* Gd₃InC [Pm3̄m]: r²SCAN mass density 8.05 g/cm^3, energy relative to competing phases -108 meV per atom, energy of cohesion 4.97 eV/atom, DOS(E_F) 0.06 per eV per atom
* InNbI₆ [R3̄]: r²SCAN+rVV10 average volume per atom 36.1 Å^3/atom
* Ni₃SiC [Pm3̄m]: r²SCAN total magnetic moment per atom 0.00 μB per atom
* Mg2BeP2 [I-42d]: HSE06 average volume per atom 15.9 Å^3/atom
* Li₅Pd₆In₅ [R3̄m]: r²SCAN+rVV10 E_form -0.57 eV/atom
* Si₂H₅O(OH) [P2₁]: r²SCAN+D4 calculated electronic band gap 6.05 eV
* LaZrPN₄ [P2₁/m]: HSE06 calculated E_g (direct) 2.45 eV
* Se₂Br [Cm]: r²SCAN+rVV10 total magnetic moment per atom 0.00 μB per atom
* lithium stannate [C2/c]: r²SCAN+U total magnetic moment per atom 0.00 μB per atom
* lithium azide [C2/m]: r²SCAN+rVV10 E_form -0.21 eV/atom [measured: formation enthalpy 10.8 kJ/mol (298 K)]
* EuBiO4 [P2/c]: HSE06 HSE06 band gap 2.04 eV
* CoGeF8 [Imm2], element: Li: r²SCAN+U average Li binding energy at interstitial sites 6.96 eV/atom, average open-circuit voltage (OCV) for Li insertion 6.96 V, volume expansion upon Li insertion 7.3 %, number of Li atoms inserted per formula unit 1, ΔE vs. competing phases (Li-filled host) 52 meV per atom